Simulation summary

r2SCAN meta-GGA gives CoMn4FeN4 (space group Cmmm) a lead of parallel spins with both orders on one structure of -197.0 meV per magnetic atom, a change of the lead of parallel spins for each 1% more volume of -8.32 meV per magnetic atom and a size of the moments with parallel spins over that in the opposed order of 0.93.
r2SCAN meta-GGA predicts that hexagonal Co-Ni compound Co₅Ni (space group #189) has a lead of parallel spins with both orders on one structure of 173.6 meV per magnetic atom, a change of the lead of parallel spins for each 1% more volume of -1.18 meV per magnetic atom and a size of the moments with parallel spins over that in the opposed order of 1.03.
r2SCAN meta-GGA gives TaMnRu2 (space group Fm-3m) a lead of parallel spins with both orders on one structure of -10.6 meV per magnetic atom, a change of the lead of parallel spins for each 1% more volume of -1.99 meV per magnetic atom, an excess volume of parallel spins over the opposed order of -0.23 % and a size of the moments with parallel spins over that in the opposed order of 0.98.
r2SCAN meta-GGA gives Mn6ZnGeN2 (space group Pmmn) a lead of parallel spins with both orders on one structure of -147.1 meV per magnetic atom, a change of the lead of parallel spins for each 1% more volume of -6.01 meV per magnetic atom and a size of the moments with parallel spins over that in the opposed order of 0.95.